Computed values

crystal & space group & system & theory & result \\
\hline
Pd2PtCu & P4/mmm & - & r²SCAN & volume 14.2 Å³/atom \\
Fe$_3$SiZr$_2$ & P6$_3$/mmc & - & r²SCAN & shear modulus 100 GPa; Young's modulus 244 GPa \\
Fe$_3$O$_{12}$Y$_4$ & C2 & - & r²SCAN+U & largest atomic moment 4.06 μB; magnetisation 0.10 T; lead of parallel spins over the best other order -21 meV per magnetic atom \\
Co$_2$F$_9$K$_3$ & P-3m1 & - & r²SCAN & largest atomic moment 2.99 μB; magnetisation 0.00 T; lead of parallel spins over the best other order -55 meV per magnetic atom \\
CrF$_6$Fe & R-3 & - & PBE0 & calculated band gap 4.70 eV \\
delafossite AgO$_2$Sc & R-3m & - & r²SCAN+rVV10 & volume 13.6 Å³/atom \\
cesium tetrachloroaluminate (CsAlCl$_4$) & Pnma & temperature: 300 & PET-MAD, anharmonic (SCPH) (on a structure that the potential relaxed and DFT didn't) & lowest static frequency in the superlattice at 300 K by SCPH in a learned potential 9 cm⁻¹; static frequency of the softest mode that doubles the cell at 300 K by SCPH in a learned potential 9 cm⁻¹; anharmonicity σ at 300 K by SCPH in a learned potential 0.35; vibrational free energy at 300 K by SCPH in a learned potential -46.4 meV per atom; temperature from which it is stable by SCPH in a learned potential 0.0 K \\
AgPdBr5 & P-1 & - & HSE & calculated band gap 0.54 eV \\
B$_2$SbTa$_2$ & P4/mbm & - & GGA-PBE & calculated band gap 0.00 eV \\
Co$_2$PdTi & P4/mmm & - & r²SCAN & formation energy -0.29 eV/atom \\
F$_2$FeO$_3$ & P6$_3$/mmc & - & HSE & calculated band gap 1.07 eV \\
B$_2$GeO$_6$Sr & R-3c & spin-paired calculation & r²SCAN & formation energy -2.59 eV/atom \\
Ag$_2$Br$_4$Cd & I-4 & - & r²SCAN+rVV10 & density 5.12 g/cm³; cohesive energy 2.57 eV/atom \\
AlMnSi & Fdd2 & - & r²SCAN & shear modulus 110 GPa; Young's modulus 253 GPa \\
MnKO2 & No. 12 & double counting: following, kelvin: 1200 & PBEsol+DMFT at 1200 K, paramagnetic & paramagnet's gap by DMFT 2.6 eV; paramagnet's largest lasting local moment along one axis by DMFT 3.9 μB; largest instantaneous local moment along one axis by DMFT 4.00 μB \\
Ni3O4 & C2/m & - & r²SCAN+U & density 5.83 g/cm³; energy above competing phases 45 meV/atom; states at Fermi level 0.12 per eV per atom \\